Simulation summary

* near-interfacial V_O in an amorphous ZrO₂/Al₂O₃ bilayer, both layers amorphous, 2.0 Å into the amorphous ZrO2 from interface 1, at a site bonded to 3 Zr: HSE06 hybrid DFT (remark: one site in one model; the glass itself may hold the carrier; a lower electronic state wasn't relaxed; not converged with the cell's size; this method missed its lab check) transition level above valence band of amorphous ZrO2 (-1/-2) 4.85 eV, transition level below conduction band of amorphous ZrO2 (-1/-2) 0.21 eV, transition level above valence band of amorphous Al2O3 (-1/-2) 4.89 eV, transition level below conduction band of amorphous Al2O3 (-1/-2) 0.54 eV